{"formula": "step cyclo[CCHCHCHCH]_ads → CHCHCHCHC_ads on the PtSi(011) slab terminated by Si (bulk cell axes b < a < c)", "xc": "rev-vdW-DF2", "remark": "not checked against measurements; the surface itself rearranges", "reaction energy (each species adsorbed separately) [eV]": 0.69}